DFT results

## Sc3AlO6 (R3)
PBE results
remark: doubtful
m_h* (harmonic average over directions): 1.335 mₑ

## In2GaAlSb4 (R3m)
PBEsol results
elastic constant C44: 21.29 GPa
Poisson's ratio (Hill): 0.285
Vickers hardness H_V from an empirical formula: 3.546 GPa
v_L (polycrystal): 3.835 km/s
transverse sound velocity v_t of the polycrystalline aggregate: 2.103 km/s
θ_D from elastic constants: 220.3 K

## HfRuN2 (P-6m2)
SevenNet-0 (machine-learned potential) results
remark: without LO-TO splitting
highest phonon wavenumber at q = 0 (without LO–TO splitting): 588 cm-1

## CdSn3Te4 (Pm-3m)
PBE results
ρ: 6.396 g/cm³
mean nearest-neighbour (NN) spacing: 3.167 Å
unit-cell edge length a: 6.334 Å
⟨d⟩ from the Cd site to its 6 NNs: 3.167 Å

## Zn8S5Se3 (P3m1), +1% axial strain in the [1-100] direction
r²SCAN results
average volume per atom: 20.8 A^3/atom

## AuAgGa2 (Fm-3m)
PBE results
remark: without LO-TO splitting
highest phonon wavenumber at q = 0 (without LO–TO splitting): 106 cm-1

## In2GaAlN4 (Cm)
r²SCAN results
wavenumber of the lowest-lying optical phonon at the Brillouin zone centre (negative if imaginary): 94.84 cm-1

## wurtzite CuCl (P63mc), +1% uniaxial strain along [1-100]
mBJ results
calculated E_gap: 1.70 eV
observed: unstrained CuCl (γ): band gap 3.4 eV (direct)

## InGaSe2, sheet, on the lattice of InGaS2
HSE06@PBE results
remark: doubtful
E_vac − E_CBM: 3.72 eV

## Ge9Si (R3m), biaxially strained by -1.2% in the (0001) plane
Tersoff (force field) results
strain energy per atom: 3.861 meV per atom
average in-plane stress (tensile positive): -2.348 GPa

## InBN2 (R3m)
PET-OMat-S (machine-learned potential) results
remark: without LO-TO splitting
highest phonon wavenumber at q = 0 (without LO–TO splitting): 1141 cm-1

## CaSn3O4, free-standing 2D crystal, +1% in-plane biaxial strain
HSE06@PBE results
calculated E_gap: 2.73 eV